Simulation summary

1. YNi3CuAl (#10): r²SCAN magnitude of ΔV per incorporated H atom 2.9 Å^3
2. TiRhSi (#62): r²SCAN magnitude of ΔV per incorporated H atom 1.1 Å^3
3. HoRhIn (#189): r²SCAN magnitude of ΔV per incorporated H atom 1.9 Å^3